NH3 on clean W(110), non-dissociative adsorption, θ = 0.88 nm⁻² | r²SCAN+rVV10 | shortest bond from adsorbate N to surface W 2.27 Å | largest change in N-H bond length on adsorption 0.004 Å